First-principles data

Q: What does revTPSS give for Ca5S2Se4Sr (C2/m, no. 12) (remark: doubtful: it includes the strain energy of another functional's geometry)?
A: The mixing energy relative to Sr3SSe2 and Ca3SSe2 in the Immm structure is 7.656 meV/atom.

Q: What does rev-vdW-DF2 give for Ca2SSe2Sr (Immm, no. 71) (remark: doubtful: it includes the strain energy of another functional's geometry)?
A: The mixing energy relative to Sr3SSe2 and Ca3SSe2 in the Immm structure is 13.31 meV/atom.